Crystal	Symmetry	Functional	Bulk modulus K [GPa]	expt.
Al4GaN3As2	P1	PET-MAD-S 1.6 (machine-learned potential)	132	-
Cd3Zn2Te3Se2	Cm, #8	r²SCAN	48	-
Y8Bi2TeS5	Immm, #71	SevenNet-0 (machine-learned potential)	79	-
NiPd5Fe2	I4/mmm, #139	PET-OMat-S (machine-learned potential)	147	-
Sr2AgBi	Fm-3m, #225	PBEsol+D3(BJ)	42	-
Hf3Zr2SSe9	Cm, #8	rVV10	36	-
Hf2TiGa2	P4/mbm, #127	GGA-PBEsol	131	-
Mn2Fe3Co6Ge	Immm, #71	PET-OMat-S (machine-learned potential)	174	-
InNbO4	P2/c	GGA-PBEsol	174	bulk modulus 179 GPa (wolframite)
V3Rh5	Amm2	r²SCAN	261	-
MgGaAlSe2Te2	C2, #5	PET-MAD-S 1.6 (machine-learned potential)	34	-
Fe11CoB4	Pm	PET-OMat-S (machine-learned potential)	184	-